Formula, Symmetry, System, Functional, Remark, Result
Rh3CuZn2, -, "(010) film, about 13 Å thick ({110} on the underlying cubic axes), with Ag for the outermost Cu", DFT (PBEsol), -, mean distance to the nearest neighbour 2.565 Å; height between the outermost atoms 11.46 Å; distance from a replaced site to the nearest atom of the rest of the film 2.703 Å
Sr2RuAgO6, R3, "Eu substituting for Sr (6-fold site), 1 in 8", DFT (PBEsol), -, net spin moment of the cell 11 μB; largest spin moment on one atom 6.210 μB
InSc₅Y₂N₈, "P4/mmm, tetragonal", "neutral vacancy on the Y sublattice (V_Y) (site 2 of 2), 32-atom supercell, elemental reference states", DFT (r2SCAN), -, formation energy 9.60 eV
Ti7MoC4, R3m, "neutral Ti interstitial, 24-atom cell", DFT (r2SCAN), -, largest shift of a host atom 0.528 Å
BeHg3Te4, I-42m, "(100) surface, 12.6 Å film", DFT (PBEsol), "doubtful: the cells may differ in a second way, such as a distortion that only some of them made, so their differences needn't come from the stated change", surface energy 0.48 J/m²
phosphonium bromide, "P4/nmm, tetragonal", "2D sheet, 3-layer-thick film", r2SCAN+D3(BJ), -, cleavage energy 1.01 J/m²
Zn₂AuPdSr₂, "Pmc2₁, orthorhombic", -, DFT (r2SCAN), -, density 7.366 g/cm³; mean distance to the nearest neighbour 2.861 Å; lattice constant a 4.661 Å; lattice constant b 7.868 Å; lattice constant c 7.492 Å; mean distance from Pd to its 4 nearest neighbours 2.696 Å
InZr₃, -, "thin film exposing the (0001) face, t ≈ 10 Å, outermost In atoms replaced with Sn", HISS, -, work function 4.14 eV
Fr2ThI6, P-3m1, "(0001) surface, 13.7 Å film", DFT (r2SCAN), -, ionization energy 6.15 eV
GaZnCuY₃Mg₃, "P3, trigonal", "neutral Y self-interstitial (Yᵢ), 27-site supercell", r2SCAN+D3(BJ)-ATM, -, density of states within about 0.4 eV of the Fermi level 0.593 states/eV per atom
chalcopyrite copper indium disulfide, -, "substitutional Ta impurity at the Cu site (Ta_Cu), 1 out of 8", DFT (r2SCAN), "doubtful: the moment doesn't fit the electron count, so bands are partly filled on this k-mesh", net spin moment of the cell 1.037 μB; largest spin moment on one atom 0.586 μB
(100) NiMnCaP₂ surface, "I4̄m2, tetragonal", t_film = 3.8 Å, DFT-LDA, -, density of states within about 0.2 eV of the Fermi level 0.797 states/eV per atom; spin polarisation near the Fermi level -37.73 %; largest spin moment on one atom 2.218 μB